Cs2PdHgBr6 (I4/mmm, #139); r2SCAN; mean atomic volume 34.8 Å³/atom
C14H8Fe2N6O4S4 (P-1, #2), at 6 GPa; PBEsol+DMFT; maximum long-time d-shell magnetic moment in the paramagnetic phase 1.207 μ_B; largest unscreened (instantaneous) d-shell local moment 2.009 μ_B
SnSi5 (C222, #21); r2SCAN; calculated lowest direct bandgap 0.647 eV
AlMnNi2C (P4/mmm, #123); PBEsol+DMFT; maximum long-time d-shell magnetic moment in the paramagnetic phase 0.968 μ_B; largest unscreened (instantaneous) d-shell local moment 2.143 μ_B; quasiparticle mass enhancement 1/Z 2.095
CsRb3P2F10 (Pmm2, #25); PBEsol; incompressibility 18 GPa
U3O8 (Cmmm, #65); MS1; largest local spin magnetic moment μ_spin 0.816 μ_B
SrAg2SnS4 (I222, #23); BLYP; calculated band gap 0.51 eV
Ti2Mo2Ru (I4/mmm); PBEsol (remark: without LO-TO splitting); ω_max(Γ) 337 cm-1
InGa6As6Sb (R3m, #160), at 6 GPa; PBEsol; mean atomic volume 22.4 Å³/atom
Ru6Ag6CuNi3 (Fmm2); r2SCAN; lattice constant a 8.595 Å; lattice parameter b 10.58 Å; lattice parameter c 10.02 Å; crystal density 10.89 g/cm^3; average nearest-neighbor distance 2.606 Å; min. Cu–1NN distance 2.643 Å
ScYSe3 (P21/m, #11); SevenNet-l3i5 (machine-learned potential); Voigt–Reuss–Hill shear modulus 18.71 GPa; polycrystalline Young's modulus (Hill) 47.67 GPa; Hill-averaged Poisson ratio 0.274; vL (polycrystal) 3.647 km s⁻¹; transverse wave speed cT in a polycrystalline solid 2.036 km s⁻¹; θD^el 224.2 K
C8H12N4 (P-1, #2), -1.2% uniaxial strain along [001]; r2SCAN+D3(BJ); calculated band gap 3.36 eV
Ta3WAs4 (Cm); PBEsol; calculated band gap 0.00 eV
HfZrSe10 (Amm2, #38), -2.4% biaxial strain in the (001) plane; r2SCAN+D3(BJ); lattice constant a 12.04 Å; lattice parameter b 3.604 Å; lattice parameter c 13.87 Å; crystal density 5.848 g/cm^3; average nearest-neighbor distance 2.532 Å; min. Hf–1NN distance 2.695 Å
Pt12AlSi3 (P4/mmm); LDA; calculated band gap 0.00 eV
Pb4HgS3Se2 (I4/mmm, #139); r2SCAN; crystal density 7.814 g/cm^3; average nearest-neighbor distance 2.746 Å; lattice constant a 4.300 Å; lattice parameter c 29.51 Å; mean bond length between the Hg site and its 6 nearest neighbours 2.920 Å
TaCu2 (Immm); PET-OMat-S (machine-learned potential) (remark: doubtful: it relaxed to a cell whose proportions differ from the given one's by over 8%); mean atomic volume 14.0 Å³/atom
C2H6Cl5SeTa (Cmc21, #36); GLLB-SC; calculated lowest direct bandgap 3.708 eV
MoW3Te8 (Imm2, #44); r2SCAN+rVV10 (remark: doubtful); directional harmonic mean hole mass ⟨1/mh*⟩⁻¹ 1.260 m0
Ga2Sc4N3P3 (P3m1, #156); PET-MAD-S 1.6 (machine-learned potential) (remark: without LO-TO splitting); ω_max(Γ) 643 cm-1
Sr4Ga6O12S (I-43m, #217); DD-RSH-CAM; calculated band gap 5.34 eV
Ce2S2Te (I4/mmm, #139); HSE06 (remark: doubtful: it includes the strain energy of another functional's geometry); heat of formation -2.20 eV per atom
Hf2ZrSe4Te2 (Cm, #8), at 6 GPa; HSE06+D3(BJ); mean density of states in a window of roughly ±0.2 eV centred on EF 0.074 states/eV per atom
Rb5LiSbAs (R3m, #160), on the lattice of K5LiSbAs; PBEsol; calculated lowest direct bandgap 1.004 eV